NaBe2Zn2P3 [R3m], R3m order with 50% unlike pairs; LDA (remark: doubtful: it includes the strain energy of another functional's geometry); configurational energy relative to the ordered R3̄m structure containing 67% unlike pairs: -14.95 meV per atom